DFT results

[SCAN] Ta3B2 [P4/mbm, tetragonal], gallium replacing boron (Ga_B), 25% Ga doping (remark: doubtful: the average over energy may be far from the value at the Fermi level itself, and can even change the other way): mean density of states in a window of roughly ±0.4 eV centred on EF = 0.313 states/eV per atom
[vdW-DF3-opt1] CsZnAs [P-6m2, hexagonal], (11-20) facet, 4.2 Å thick layer (remark: doubtful: it includes the strain energy of another functional's geometry): surface formation energy = 0.40 J m-2
[TM] ZrMoCN [P3, trigonal], niobium replacing zirconium (Nb_Zr) (3-fold site), on 1 of 9 sublattice sites (remark: doubtful: it includes the strain energy of another functional's geometry): energy of substitution = 0.27 eV
[HSE] zinc-blende GaSb [F-43m], As substituting for Ga, 1 in 16: computed width of the largest electronic gap close to EF = 0.334 eV, computed energy gap between occupied and unoccupied states = 0.334 eV; vs expt.: undoped GaSb (zincblende, F-43m): band gap 0.67 eV (300 K)
[PET-OMAD-S (machine-learned potential)] Au2Sb [P63/mmc, hexagonal], (11-20) facet, 10.4 Å thick layer: surface formation energy = 0.89 J m-2
[GGA-PBEsol] SrSiAs2O8 [C2/m, monoclinic]: frequency of the lowest Γ-point optical mode (negative values denote imaginary frequencies) = 34.35 cm-1
[PET-MAD-S 1.6+D3(BJ) (machine-learned potential)] InSeF [C2/m, monoclinic]: frequency of the lowest Γ-point optical mode (negative values denote imaginary frequencies) = 61.07 cm-1
[PET-OMat-S (machine-learned potential)] Pd5CuGa6 [Cmmm]: G_VRH = 17.55 GPa, Young's modulus E in the Hill approximation = 50.24 GPa, Voigt-Reuss-Hill Poisson ratio ν_VRH = 0.431, longitudinal sound speed in the polycrystalline material = 3.938 km s⁻¹, transverse sound velocity vt of the polycrystalline aggregate = 1.368 km s⁻¹, Debye temperature derived from elastic moduli = 187.9 K
[WC] KTlSe2 [I4/mcm], (101) surface, 13.2 Å film: EA = 3.67 eV
[HSE] MgScPd4Ga2 [R-3m], (10-10) surface, 6.4 Å film: work function = 3.78 eV
[SG4] NbNiGe [Pnma, orthorhombic], (0 1 0) facet, 7.5 Å thick layer: mean density of states in a window of roughly ±0.2 eV centred on EF = 0.914 states/eV per atom
[OFR2] InGaCrAlO6 [R3, rhombohedral]: E_f = -2.19 eV per atom